First-principles data

Formula	Symmetry	Functional	Sliding barrier ΔE_slide [meV/Å^2]
Ge2Se3	R-3m	optB86b-vdW	3.18